Simulation summary

monoclinic silane (P2_1/c, monoclinic) by r2SCAN+D3 -> density ρ 0.86 g cm⁻³, decomposition energy (negative if stable) 2 meV atom⁻¹
YMg2Cr3S8 (R-3m) by r²SCAN -> density ρ 3.22 g cm⁻³, decomposition energy (negative if stable) 53 meV atom⁻¹, cohesive energy 4.41 eV/atom
CsNiSb (Pnma) by r²SCAN -> density ρ 4.91 g cm⁻³, decomposition energy (negative if stable) 93 meV atom⁻¹, cohesive energy 2.94 eV/atom, total DOS at the Fermi energy 0.38 per eV per atom
rhombohedral MgMnS2 (R-3m, rhombohedral) by r2SCAN+rVV10 -> density ρ 3.43 g cm⁻³, decomposition energy (negative if stable) 23 meV atom⁻¹, cohesive energy 4.24 eV/atom
monoclinic NiNbO3F (Cc, monoclinic) by r2SCAN+U -> density ρ 5.29 g cm⁻³
tetragonal bismuth sulfoiodide (I4_1md, tetragonal) by r²SCAN -> density ρ 5.74 g cm⁻³, decomposition energy (negative if stable) 26 meV atom⁻¹, cohesive energy 2.62 eV/atom; vs expt.: BiSI (paraelectric phase I, Pnma): density = 6.6 g/cm³
orthorhombic Sr2LuVO6 (Cmc2_1, orthorhombic) by r²SCAN -> density ρ 5.38 g cm⁻³, decomposition energy (negative if stable) 83 meV atom⁻¹, cohesive energy 6.18 eV/atom
cubic Na2CrOsO6 (Fm-3m, cubic) by r²SCAN -> density ρ 5.91 g cm⁻³, decomposition energy (negative if stable) 67 meV atom⁻¹, cohesive energy 4.79 eV/atom, total DOS at the Fermi energy 0.34 per eV per atom
FeIn2AlO6 (P-6m2) by r2SCAN+U -> density ρ 5.98 g cm⁻³, decomposition energy (negative if stable) 27 meV atom⁻¹
orthorhombic TiRuP (Pnma, orthorhombic), ISPIN = 1 by r²SCAN -> density ρ 7.27 g cm⁻³, cohesive energy 5.90 eV/atom, total DOS at the Fermi energy 0.72 per eV per atom
tetragonal ThMn2CuGe (I4mm, tetragonal) by r²SCAN -> density ρ 8.55 g cm⁻³, cohesive energy 4.41 eV/atom, total DOS at the Fermi energy 0.401 per eV per atom
tetragonal KPd2P2 (I4/mmm, tetragonal) by r²SCAN -> density ρ 5.95 g cm⁻³, decomposition energy (negative if stable) 87 meV atom⁻¹, cohesive energy 3.65 eV/atom, total DOS at the Fermi energy 0.45 per eV per atom
rhombohedral InSbTe2 (R-3m, rhombohedral) by GGA-PBE -> density ρ 6.19 g cm⁻³, decomposition energy (negative if stable) 41 meV atom⁻¹, cohesive energy 2.64 eV/atom, total DOS at the Fermi energy 0.028 per eV per atom
hexagonal SrAuBi (P6_3/mmc, hexagonal) by r²SCAN -> density ρ 9.10 g cm⁻³, cohesive energy 3.35 eV/atom, total DOS at the Fermi energy 0.037 per eV per atom
A15 Mo3Os (Pm-3n) by GGA-PBE -> density ρ 12.77 g cm⁻³, decomposition energy (negative if stable) 24 meV atom⁻¹, cohesive energy 6.83 eV/atom, total DOS at the Fermi energy 0.98 per eV per atom; vs expt.: density = 13.1 g/cm³ (approximate)
monoclinic CaP2N4 (P2_1, monoclinic) by r²SCAN -> density ρ 3.27 g cm⁻³, decomposition energy (negative if stable) -164 meV atom⁻¹, cohesive energy 5.04 eV/atom